Simulation summary

Within DD-PBE0 on HSE06 geometries, antisite Ga on the As sublattice in zinc-blende GaAs (charge +1, spin 3/2, about Td symmetry, nucleus: As with 4 Ga at 2.45 to 2.46 Å, 6.94 Å from the atom with the most spin, mean of 12 alike) (remark: the ground state is unsure; the isotropic part lacks core polarization) is found to have an isotropic part of the ⁷⁵As hyperfine interaction of -0.44 MHz and an axial component T of the As-75 hyperfine tensor (A∥ = a_iso + 2T) of 0.68 MHz.